Computed values

Q: What does AFQMC on cohesion (with the RPA's size correction) give for CaB₂C₂ [I4/mcm]?
A: The AFQMC cohesive energy is 6.15 eV atom⁻¹ and the relative correlation contribution to the cohesive energy is 27 %.

Task: estimate the HSEsol result for CuScS₂ [P3m1].
Answer: E_form -1.53 eV atom⁻¹